First-principles data

| Crystal | Case | Theory | Remark | Shortest indium–selenium distance for 6-coordinate indium [Å] | Longest In-Se distance for 6-coordinate In [Å] | Shortest indium–tellurium distance for 6-coordinate indium [Å] | Longest In-Te distance for 6-coordinate In [Å] |
|---|---|---|---|---|---|---|---|
| an α-In2Se3-type monolayer of In2Se2Te (Se-In-Se-In-Te from the bottom) | the polar form is the one with its fourfold metal below, uniform polarization reversal at fixed lattice, at the transition state | r²SCAN+rVV10 | not checked against measurements; rough, as the gap is nearly or fully closed | 2.63 | 3.53 | 2.80 | 2.87 |